Computed values

VTc (Pm-3m), (110) surface, 8.5 Å film by HSE06 → work function Φ 4.8 eV
BaInTeO6 (P312), (11-20) surface, 8.2 Å film by PBEsol → work function Φ 7.1 eV
Al2 Ge1 Mn1 (Cmcm), (0 0 1) face, d_slab = 11.8 Å by HSE06 (remark: doubtful) → work function Φ 4.1 eV
Mo4 V1 (C2/m), (0 0 1) face, d_slab = 5.3 Å by HSE06 → work function Φ 3.7 eV